First-principles data

We ran rVV10 on ZrSn3Se8 (space group P-3m1, no. 164) (+1.5% (0001) biaxial strain, out-of-plane dimension fixed) (remark: doubtful: the gap is so narrow that the bands may be inverted) and found that its electron effective mass is 0.38 m_e. When NaLiMn3O6 (space group C2, no. 5) is calculated with PBEsol (remark: doubtful: the gap is so narrow that the bands may be inverted), the electron effective mass is 2.33 m_e. We ran r2SCAN on Cd2TeSe (space group P-4m2, no. 115) and found that its electron effective mass is 0.09 m_e. When Sc3Al2N5 (space group Immm, no. 71) (under +1.5% shear between [100] and [001]) is calculated with PBEsol (remark: doubtful), the electron effective mass is 0.35 m_e.